First-principles data

| compound | symmetry | method | min. optical phonon freq. (Γ point) [cm-1] | highest phonon frequency at Γ with the non-analytical term correction [cm-1] | mean infrared-active phonon frequency [cm-1] |
|---|---|---|---|---|---|
| Sb3S4Cl | P21 | r2SCAN+rVV10 | 28 | 347 | 65 |